First-principles data

Calculations on Pd8SiAs2 (C2/m) with DFT (r2SCAN) yield a calculated band gap of 0.00 eV.

With DFT (r2SCAN), we obtain for cubic Sr2Si (Fm-3m) an electron density of states mass of 1.4 m_e, an effective density of conduction states at 300 K of 4.1e+19 per cm³, a distance to the next conduction band of 1.30 eV, a hole mass of 1.7 m_e, a hole density of states mass of 5.6 m_e and an effective density of valence states at 300 K of 3.3e+20 per cm³.

With r2SCAN+rVV10, we obtain for triclinic C₃₆H₂₉N₃O₈ (P1) a mean Bader basin volume (C) of 9.1 Å³, a mean Bader basin volume (H) of 6.5 Å³, a mean Bader basin volume (O) of 16.5 Å³ and a mean Bader basin volume (N) of 14.9 Å³.

Calculations on orthorhombic YNiSn (Pnma) with DFT (r2SCAN) yield a mean Bader basin volume (Y) of 15.9 Å³, a mean Bader basin volume (Ni) of 18.8 Å³ and a mean Bader basin volume (Sn) of 26.0 Å³.

With r2SCAN+rVV10 shifted to the HSE06 gap, we obtain for monoclinic CsAgSrCl₄ (P2₁/m) an onset of direct absorption at 1 per μm of 5.09 eV, a calculated onset above band gap of 0.36 eV, an onset of direct absorption at 10 per μm of 6.33 eV, a direct absorption at 589 nm of 0.00 per μm and an efficiency of an ideal solar cell 0.5 μm thick by direct absorption of 0.0 %.

With DFT (r2SCAN), we obtain for cubic Ca₃Pd₄Si₄ (I4̄3m) a states at the Fermi level of 0.44 per eV per atom.

With DFT (r2SCAN), we obtain for hexagonal Nb₄ZnC₃ (P6₃/mmc) a volume of 12.9 Å³ per atom.

Calculations on monoclinic Ba₄PdSeBr₂ (P2/m) with r2SCAN+rVV10 yield a formation energy of -1.68 eV per atom.